LaSi<sub>2</sub>TaO<sub>8</sub>(100) surface in I-4m2, 3.4 Å film by DFT-PBE (remark: doubtful: it includes the strain energy of another functional's geometry) -> surface energy 0.76 J/m²